Simulation summary

Task: estimate the rVV10 result for monoclinic TaNb2Te6H3 in Cm (remark: doubtful).
Answer: electron effective mass m* 0.47 m_0

Task: estimate the r2SCAN+rVV10 result for rhombohedral In2PbBr6 in R3.
Answer: electron effective mass m* 0.98 m_0

Q: What does mBEEF give for rhombohedral Nb2Os3Sn2 in R3m (remark: doubtful: the gap is so narrow that the bands may be inverted)?
A: The electron effective mass m* is 0.31 m_0.

Task: estimate the r²SCAN result for Na2HgSiS2Se2 in Fmm2.
Answer: electron effective mass m* 0.22 m_0

Q: What does rMS-RPBEl give for monoclinic Mg3ZnGe4O12 in C2?
A: The electron effective mass m* is 0.34 m_0.

Task: estimate the MS1 result for Na3F2Cl in P-3m1.
Answer: electron effective mass m* 0.55 m_0

Q: What does r²SCAN give for monoclinic LiAlS2O8 in C2/m?
A: The electron effective mass m* is 0.57 m_0.

Q: What does HSE give for LiSn2I5 in C2?
A: The electron effective mass m* is 0.23 m_0.

Q: What does r2SCAN+D3(BJ)-ATM give for triclinic ordered SrSe1.5S1.5 in P1?
A: The electron effective mass m* is 0.57 m_0.

Task: estimate the TASK result for ZrSnS4 in I-4.
Answer: electron effective mass m* 0.68 m_0

Q: What does PBEsol+D3(BJ) give for monoclinic Ba2Ga4Se3STe4 in Pm?
A: The electron effective mass m* is 0.36 m_0.

Q: What does LDA give for PbCdBr2I2 in C2/m?
A: The electron effective mass m* is 0.33 m_0.

Q: What does rVV10 give for monoclinic PtTeCl2 in P21/m?
A: The electron effective mass m* is 0.43 m_0.

Task: estimate the mBEEF result for tetragonal Ag2AuTlTiO4 in P-42m.
Answer: electron effective mass m* 0.71 m_0

Task: estimate the r2SCAN+rVV10 result for orthorhombic ScGaAl2N4 in Pmm2.
Answer: electron effective mass m* 0.53 m_0

Task: estimate the LDA result for trigonal B3PAsSb in P3m1.
Answer: electron effective mass m* 0.31 m_0

Task: estimate the MS-B86bl result for hexagonal LiBeAs in P63mc.
Answer: electron effective mass m* 0.40 m_0

Q: What does r2SCAN+D3(BJ) give for orthorhombic B2NP in Pmc21 (remark: doubtful)?
A: The electron effective mass m* is 0.43 m_0.

Task: estimate the LDA result for tetragonal Cs2AgCl in P4/mmm.
Answer: electron effective mass m* 0.35 m_0

Q: What does MS0 give for monoclinic Al2InB2As5 in Cm?
A: The electron effective mass m* is 0.34 m_0.

Q: What does r2SCAN+rVV10 give for rhombohedral Mg2ScTaO6 in R3?
A: The electron effective mass m* is 1.77 m_0.

Q: What does rev-vdW-DF2 give for monoclinic ordered AlTe0.5S0.5 in C2/m?
A: The electron effective mass m* is 0.38 m_0.

Q: What does r2SCAN+D3(BJ) give for orthorhombic AsN2F5 in Immm?
A: The electron effective mass m* is 1.41 m_0.

Task: estimate the r2SCAN+D4 result for orthorhombic RbKNa2SeS in Imm2.
Answer: electron effective mass m* 0.29 m_0

Q: What does HSE give for monoclinic Ba2Er2O5 in C2/m?
A: The electron effective mass m* is 0.67 m_0.

Task: estimate the r2SCAN+D3(BJ)-ATM result for orthorhombic Cs4Au2PBi in Amm2.
Answer: electron effective mass m* 0.50 m_0

Task: estimate the LDA result for orthorhombic In2Al3P4As in Imm2 (remark: doubtful).
Answer: electron effective mass m* 0.34 m_0

Task: estimate the r²SCAN result for AgHBrI in Pm.
Answer: electron effective mass m* 0.40 m_0

Q: What does LDA give for orthorhombic Mg4HgSeTe4 in Imm2?
A: The electron effective mass m* is 0.14 m_0.

Task: estimate the r2SCAN+D3(BJ)-ATM result for monoclinic CsKAuP in P21/m.
Answer: electron effective mass m* 0.34 m_0

Task: estimate the r²SCAN result for CsRbLi2Br3Cl in Amm2.
Answer: electron effective mass m* 0.41 m_0

Q: What does r2SCAN+D4 give for monoclinic InGaSSe in Cm?
A: The electron effective mass m* is 0.28 m_0.